DFT results

GdCo₄B (gadolinium cobalt boride) (space group P6/mmm, no. 191) was studied in r²SCAN, where its shear modulus G equals 73.7 GPa, its Young's modulus E equals 192 GPa, its transverse contraction ratio equals 0.30, its crystallographic density D_x equals 8.99 g/cc, its incompressibility K equals 159 GPa and its elastic anisotropy index Aᵁ equals 0.10.
intermetallic YPtZn₁₁ (space group C2/m, no. 12) was studied in r²SCAN, where its shear modulus G equals 47.0 GPa, its Young's modulus E equals 122 GPa, its transverse contraction ratio equals 0.30, its crystallographic density D_x equals 8.39 g/cc, its incompressibility K equals 104 GPa and its elastic anisotropy index Aᵁ equals 0.43.
intermetallic Nb₅IrPt₄ (space group P4/mmm, no. 123) was studied in r²SCAN, where its shear modulus G equals 122 GPa, its Young's modulus E equals 314 GPa, its transverse contraction ratio equals 0.29, its crystallographic density D_x equals 14.8 g/cc, its incompressibility K equals 252 GPa and its elastic anisotropy index Aᵁ equals 1.1.
Within r²SCAN, NiCr₁₁S₁₆ (nickel chromium sulfide) (space group P1̄, no. 2) is found to have a shear modulus G of 47.8 GPa, a Young's modulus E of 120 GPa, a transverse contraction ratio of 0.25, a crystallographic density D_x of 4.04 g/cc, an incompressibility K of 80.0 GPa and an elastic anisotropy index Aᵁ of 0.31.